Relaxed structures from a DFT study of La on Ti's site in a stack of amorphous HfO2 between TiN(001) electrodes

They can include metastable forms and reference structures, such as a clean host or a free molecule. Learned potentials proposed many of the starting structures, and made any amorphous part.

A periodic cell (Hf53LaN65O106Ti64), relaxed in r2SCAN:
289
Lattice="10.79 0 0 0 10.79 0 -0.3902 -0.1193 27.2244" pbc="T T T"
N 0.302 0.273 0.037
Ti 2.379 0.673 0.029
N 4.461 1.121 0.034
N 8.606 1.948 0.045
Ti 8.145 4.026 0.047
Ti 1.602 4.89 0.039
Ti 5.677 5.681 0.01
N 7.753 6.111 0.026
N 1.128 6.901 0.01
Ti 3.222 7.311 0.025
Ti 7.301 8.095 0.048
Ti 6.513 1.64 0.051
Ti 10.672 2.265 0.061
Ti 9.82 6.519 0.059
Ti 0.737 8.992 0.086
Ti 4.849 9.842 0.062
Ti 9.055 10.735 0.095
Ti 2.798 9.404 2.032
Ti 0.303 0.29 2.137
N 2.377 0.693 2.111
Ti 4.448 1.107 2.109
N 6.519 1.537 2.118
Ti 8.601 1.948 2.127
N 10.678 2.35 2.098
Ti 1.978 2.759 2.07
N 4.031 3.189 2.071
Ti 6.094 3.592 2.061
N 8.174 4.02 2.105
Ti 10.264 4.434 2.067
N 1.55 4.833 2.069
Ti 3.603 5.267 2.07
N 5.686 5.675 2.079
Ti 7.758 6.095 2.115
N 9.84 6.502 2.118
Ti 1.131 6.898 2.118
N 3.207 7.328 2.095
Ti 5.287 7.754 2.111
N 7.345 8.17 2.102
Ti 9.42 8.565 2.065
N 0.718 8.991 2.135
N 4.857 9.828 2.123
Ti 6.919 10.268 2.059
N 9.016 10.663 2.129
Ti 1.557 4.83 4.134
N 0.298 0.272 4.231
Ti 2.372 0.673 4.231
N 4.444 1.108 4.228
Ti 6.52 1.52 4.234
N 8.59 1.932 4.216
Ti 10.671 2.34 4.202
N 1.955 2.764 4.2
Ti 4.024 3.195 4.213
N 6.097 3.599 4.19
Ti 8.159 4.016 4.187
N 10.254 4.423 4.195
N 3.605 5.255 4.212
Ti 5.673 5.671 4.207
N 7.765 6.091 4.209
Ti 9.848 6.511 4.233
N 1.128 6.911 4.213
Ti 3.194 7.341 4.219
N 5.279 7.75 4.198
Ti 7.355 8.168 4.215
N 9.428 8.58 4.214
Ti 0.722 9.006 4.218
N 2.792 9.406 4.216
Ti 4.852 9.815 4.219
N 6.934 10.238 4.217
Ti 9.017 10.639 4.242
Ti 0.287 0.281 6.323
N 2.361 0.699 6.328
N 6.507 1.516 6.325
Ti 8.56 1.926 6.308
N 10.651 2.335 6.321
Ti 1.94 2.784 6.348
N 4.016 3.177 6.315
Ti 6.077 3.577 6.296
N 8.158 3.997 6.285
Ti 10.281 4.417 6.309
N 1.531 4.825 6.309
N 5.684 5.671 6.291
Ti 7.771 6.079 6.318
N 9.844 6.498 6.303
Ti 1.121 6.872 6.313
N 3.209 7.326 6.302
Ti 5.312 7.769 6.282
N 7.369 8.162 6.321
Ti 9.435 8.579 6.341
N 0.717 8.991 6.322
N 4.863 9.829 6.333
Ti 4.44 1.123 6.365
Ti 3.595 5.227 6.364
Ti 2.797 9.413 6.398
Ti 6.929 10.231 6.356
N 9.005 10.647 6.352
Ti 8.116 3.944 8.348
N 10.062 4.368 8.275
Ti 5.753 5.708 8.345
Ti 9.857 6.585 8.321
Ti 3.242 7.326 8.259
Ti 2.33 0.683 8.385
Ti 6.549 1.511 8.386
Ti 10.528 2.24 8.395
N 1.956 2.615 8.355
Ti 4.094 3.278 8.367
N 6.084 3.595 8.385
N 1.12 7.011 8.365
N 5.309 7.766 8.399
Ti 7.354 8.188 8.383
Ti 0.716 9.009 8.376
Ti 4.918 9.773 8.387
Ti 9.013 10.619 8.434
N 0.295 0.279 8.54
N 4.43 1.143 8.539
N 8.532 1.904 8.499
N 7.818 6.089 8.466
N 9.475 8.586 8.525
N 2.829 9.364 8.55
N 3.69 5.341 8.589
N 6.935 10.206 8.557
La 1.334 4.715 9.174
O 8.209 4.006 10.421
O 5.871 5.762 10.435
O 10.428 2.302 10.459
O 7.687 8.129 10.493
O 0.769 9.201 10.531
O 2.444 0.56 10.615
O 6.523 1.302 10.573
O 3.976 3.387 10.611
Hf 7.833 5.955 10.623
O 9.926 6.476 10.646
Hf 4.43 1.441 10.694
Hf 2.864 9.235 10.679
O 4.803 10.068 10.663
O 9.024 10.638 10.684
Hf 3.99 5.435 10.845
O 1.915 5.611 11.145
Hf 0.323 0.584 11.191
Hf 8.324 2.194 11.229
Hf 9.758 8.491 11.213
O 3.67 7.483 11.254
Hf 6.794 9.873 11.269
Hf 0.552 5.666 12.508
O 5.787 8.52 12.6
O 7.244 3.036 12.733
O 7.695 6.113 12.693
O 8.362 9.039 12.652
O 1.312 1.391 12.784
O 9.615 1.556 12.786
O 4.181 1.671 12.78
O -0.078 9.941 12.797
O 7.007 0.289 12.943
O 4.285 5.445 12.915
O 10.438 7.451 12.942
O 2.634 9.295 12.864
O 9.979 4.267 13.026
O 1.885 4.009 13.192
Hf 4.051 7.585 13.346
O 1.899 6.694 13.687
Hf 2.821 0.46 13.752
Hf 3.805 3.622 13.758
Hf 7.281 7.775 13.84
Hf 8.988 10.674 13.821
Hf 7.814 4.459 13.874
Hf 0.39 2.814 13.971
Hf 0.863 8.547 14.209
O 5.556 7.222 14.729
O 4.458 10.295 14.71
Hf 6.12 0.746 14.767
O 2.463 2.175 14.883
O 7.438 9.432 15.027
O 6.289 4.724 15.107
O 8.053 1.214 15.167
O 5.021 2.365 15.159
O 1.774 10.21 15.207
O 3.018 7.954 15.261
O 9.994 9.576 15.298
O 8.96 3.881 15.425
O 0.575 4.746 15.413
O 8.232 6.572 15.4
O -0.095 1.535 15.503
O 3.453 4.534 15.547
Hf 2.096 6.043 15.697
O 0.38 7.254 15.987
Hf 6.247 6.213 16.421
Hf 9.76 5.519 16.455
Hf 3.848 9.453 16.491
Hf 3.551 2.621 16.641
O 6.17 -0.061 16.733
Hf 9.041 2.296 16.677
Hf 0.417 10.625 16.685
Hf 8.016 9.611 16.972
O 3.355 0.676 17.13
O 4.842 7.774 17.155
O 9.334 0.408 17.407
O 7.358 2.407 17.678
O 10.226 3.638 17.708
O 7.713 5.26 17.717
O 2.181 6.382 17.742
O 2.001 9.316 17.728
O 5.054 5.217 17.841
O 7.293 7.86 17.87
O 2.379 3.609 18.011
O 10.125 9.102 18.003
O 1.05 1.114 18.117
O 4.949 2.543 18.07
O 10.079 6.381 18.325
Hf 0.81 7.739 18.485
O 4.51 9.869 18.536
Hf 5.942 0.832 18.683
Hf 6.424 3.857 18.708
O 7.558 10.418 18.857
Hf 3.325 5.216 18.991
Hf 2.685 0.103 19.078
Hf 0.702 2.886 19.141
Hf 5.399 8.078 19.091
Hf 8.335 6.517 19.429
Hf 9.518 10.379 19.625
O 9.745 1.599 19.786
O 3.832 7.031 19.98
O 6.84 2.117 20.084
O 6.405 6.613 20.114
O 0.703 10.068 20.113
O 4.445 1.011 20.218
O 7.658 4.536 20.246
O 8.641 8.486 20.206
O 4.72 4.207 20.252
O 1.962 1.635 20.433
O 2.082 4.357 20.426
O 1.169 7.092 20.377
O 10.355 3.816 20.563
O 5.958 9.33 20.636
O 3.053 9.642 20.773
Hf 8.548 2.798 20.882
O 9.383 6.264 21.205
Hf 3.441 2.838 21.504
Hf 0.449 5.366 21.503
Hf 5.742 5.374 21.703
Hf 1.504 -0.018 21.849
Hf 2.776 7.634 21.772
Hf 4.713 10.434 21.828
O 9.054 10.618 21.791
Hf 7.646 9.056 21.862
O 3.289 0.953 22.572
O 4.969 3.496 22.714
O 4.155 6.16 22.68
O 6.644 7.23 22.656
O 8.408 2.357 22.79
O 1.707 6.23 22.834
O 4.261 8.659 22.789
O 1.691 9.104 22.917
O 0.52 1.211 23.042
O 2.213 3.535 22.954
O 7.091 4.77 23.012
O 6.437 10.378 22.962
O 10.07 4.791 23.105
Hf 8.544 6.186 23.064
O 8.993 8.193 23.103
Hf 9.42 0.975 23.601
Hf 2.942 5.209 24.309
Hf 5.152 7.535 24.312
Hf 5.922 3.569 24.613
Hf 1.711 2.365 24.667
O 5.108 5.531 24.988
O 9.235 6.364 25.048
O 3.066 7.234 24.987
Hf 2.308 9.252 24.962
O 8.549 10.495 24.957
O 2.107 0.477 25.146
O 6.094 1.588 25.063
O 10.333 2.276 25.057
O 3.596 3.277 25.092
Hf 9.824 4.29 25.09
O 1.174 4.536 25.141
O 6.927 8.258 25.114
Hf 9.194 8.453 25.116
O 4.528 9.52 25.125
Hf 6.381 10.423 25.07
O 7.847 3.858 25.231
O 0.323 8.905 25.203
N 1.587 2.605 27.045
N 5.706 3.529 27.042
N 2.412 9.264 27.12
Ti 3.661 3.054 27.188
N 9.884 4.304 27.188
N 3.22 5.151 27.155
N 4.899 7.624 27.178
N 9.016 8.489 27.213
N 6.545 10.176 27.176
